Formula & Symmetry & System & Functional & Remark & Result \\
\hline
gas-phase reaction Si(vinyl)(OMe)3 → SiH(OMe)3 + C2H2 & - & - & PBE0-D3(BJ) & - & magnitude of the transition state's imaginary frequency 717 cm-1; C-H distance in the transition state (breaking bond) 1.629 Å; Si-C distance in the transition state (breaking bond) 2.190 Å; Si-H distance in the transition state (forming bond) 1.564 Å \\
initially bare NiO(100) after substitution of 0.7 O per nm², each by 2 Cl & - & 1.38 nm² cell & rev-vdW-DF2//r2SCAN+rVV10 & - & shift of the vacuum level from the unmodified surface (against the potential deep in the slab) 0.62 eV \\
amorphous InGaZnO4 of low density (5.53 g/cm³) & - & H atom (neighbours Ga at 1.55 Å (which has 3 O); nearest O at 2.73 and 2.74 Å) at an O vacancy holding one H (charge 0; as H on metal; the missing O was bonded to 2 In and 1 Ga; nearest metals Ga at 1.7 Å, In at 2.6 Å, Ga at 2.9 Å, Zn at 3.2 Å and Ga at 3.5 Å) & HSE06 on r2SCAN geometries & not checked against measurements; a learned potential made the glass; it may ionize in a larger cell; this form is never the stable one in HSE06 & isotropic ¹H hyperfine coupling 11.6 MHz; principal ¹H hyperfine value (smallest in size) 10.5 MHz; principal ¹H hyperfine value (middle in size) 11.2 MHz; principal ¹H hyperfine value (largest in size) 13.1 MHz \\
Si(111), with one H on each top Si atom & - & etch step (*Si)GeH2(OH) + HF(g) → *SiH + GeH2F(OH)(g) (HF breaking the last Ge-Si back bond), 1.15 nm² cell & r2SCAN+rVV10 & - & zero-point correction to the activation barrier (from the adsorbed state) -0.15 eV; zero-point correction to the transition-state energy (relative to the separated reactants) -0.06 eV; zero-point correction to the adsorption energy before reaction 0.09 eV; zero-point correction to the reaction energy (from the separated reactants to the separated products) 0.00 eV \\
gas-phase dissociation Si(NEtMe)(OMe)2 → Si(OMe)2 + NEtMe & - & - & B2GP-PLYP-D3(BJ)//ωB97X-D3(BJ) & not checked against measurements & bond dissociation energy at 0 K 1.94 eV \\
intermediate in the aqueous cleavage of the Si-Si bond of Si(OH)-Si at a corner of a ten-atom cage cut from silicon and capped with H, as on a (111) face (a cluster model of silicon) by OH⁻ & - & 3 further explicit waters, etchant at 1 mol/L, direct path with no adduct; at this point: with the bond broken and a new group on the center & B3LYP-D4/C-PCM & - & Si-Si distance (bond to the leaving group) 4.095 Å \\
bixbyite indium oxide & Ia-3, #206 & O_i-W_In pair, charge +1, on the In site with 6 O at 2.13 to 2.23 Å, atom: W with 7 O at 1.84 to 2.30 Å, part of the defect & HSE06 ΔSCF on r2SCAN geometries & such values missed their lab check, which had only other elements & core-level W 4f binding-energy shift (relative to W on In's site at charge +3) -0.94 eV \\
gaseous RhCp(PH3) & - & name: (cyclopentadienyl)(phosphine)rhodium & r2SCAN-D4//ωB97X-D3(BJ) & not checked against measurements; a ground state's spin is unsure & vertical ionization energy 6.42 eV; adiabatic ionization energy 6.17 eV; vertical electron affinity 0.62 eV; adiabatic electron affinity 0.99 eV \\
isolated neutral As–W atom pair & - & lowest electronic state found, relative to the separate atoms & scalar-relativistic PBE0 & not checked against measurements; lacks spin-orbit coupling, which matters here & interaction energy (1 Å apart) 186.6 eV; interaction energy (1.1 Å apart) 118.6 eV; interaction energy (1.2 Å apart) 76.28 eV; interaction energy (1.3 Å apart) 48.79 eV; interaction energy (1.4 Å apart) 30.62 eV; interaction energy (1.5 Å apart) 18.18 eV \\
bare Ir(111) & - & surface Ir atom (bonded to H and 9 Ir; 0.1 Å above the adsorbate-free surface's top heavy atom) beside reacted Ru(EtCp)2 (split into C14H17Ru (on Ir) and H (on Ir)), coverage 0.98 per nm² & r2SCAN on r2SCAN+rVV10 geometries & other products may be lower & Bader charge of Ir (ground state) -0.01 e; Bader charge of Ir (with the core hole, counting its charge) -0.20 e \\
amorphous oxide with a metal composition of In:Ga:Zn = 1:3:2 & - & O atom (bonded to 1 In, 1 Ga and 1 Zn; 1.69 Å from the defect) at interstitial H (charge -1; as a hydroxyl; nearest metals Zn at 2.4 Å, In at 2.7 Å, Ga at 2.7 Å, Zn at 2.7 Å and In at 2.8 Å) & LAK on r2SCAN geometries & such values missed their lab check; a learned potential made the glass; metals trap two of the electrons, and in HSE06 such forms are almost never as stable as charge +1; includes a lasting rearrangement of the glass; the sign means little, as η is near 1 & quadrupole coupling C_Q of ¹⁷O 3.97 MHz \\
reaction H2O2 + SiH2(OH)(SiH3) → H2O + SiH2(OH)(OSiH3) in aqueous solution & - & undissociated molecules at 1 mol/L in pure water, no explicit solvent & LC-ωPBE-D3(BJ)/SMD//B3LYP-D4 & checked against only a few measurements & Gibbs energy of reaction at 25 °C -524.8 kJ/mol \\
Si–H bond scission in adsorbed SiH on Rh(211) with a Si precoverage of 20.6 × 10^14 cm⁻² & - & 1.07 nm² cell & RPBE//rev-vdW-DF2 & the surface itself rearranges; the layer rearranges into a lower form than its reference; an adsorbed state may be short-lived; the layer has a lower arrangement that the search missed; the barrier may be too high, as the path starts above the reactants' lowest state; counts from the reactant's rearranged layer; the top may be too high, as its layer is in a higher form than the reactant's; a lower path, on which other bonds change too, may exist & reverse activation barrier from the separately adsorbed products 1.10 eV \\
the gas-phase ion-pair formation e⁻ + VO2F → VO2⁺ + F⁻ + e⁻ & - & - & PBE0-D3(BJ)//ωB97X-D3(BJ) & not checked against measurements & thermochemical threshold energy at 0 K 11.04 eV \\
amorphous Al2O3 with 7.2 OH/nm² & - & reaction C4H12NSi* + H2O → C4H13NOSi + H* at a full inhibitor layer of bis(dimethylamino)dimethylsilane (bound by SiMe2(NMe2)2 + H* → SiC4H12N* + C2H7N; 1.8 per nm²), 1.11 nm² cell, gas at 10 Pa & transition-state theory on HSE06-D3(BJ)//r2SCAN+rVV10 & r2SCAN+rVV10 missed its lab check on layers' densities and losses; a higher saddle may lie on the way; one patch of a glass that a learned potential made; the slab has a lower form; with estimated vibrations & log10 of the net rate per site in s⁻¹, ignoring competing reactions (150 °C) -14.7; log10 of the net rate per site in s⁻¹, ignoring competing reactions (250 °C) -11.8; log10 of the net rate per site in s⁻¹, ignoring competing reactions (350 °C) -9.8; log10 of the net rate per site in s⁻¹, ignoring competing reactions (450 °C) -8.4 \\
monoclinic hafnium oxide & - & Li_Hf, charge -2, spin 1/2, about C1 symmetry, nucleus: O with 2 Hf at 2.14 to 2.21 Å and 1 Li at 2.18 Å, with the most spin & hybrid DFT (HSE06) & this charge is never the stable one & isotropic ¹⁷O hyperfine coupling a -41.7 MHz; axial ¹⁷O hyperfine coupling b (A∥ = a + 2b) -130 MHz; quadrupole coupling eQVzz/h of ¹⁷O -15.6 MHz; field-gradient asymmetry η 0.10; net spin on the atom (in its Voronoi cell) 0.890 electrons; net s spin on the atom (in its PAW sphere) 0.012 electrons \\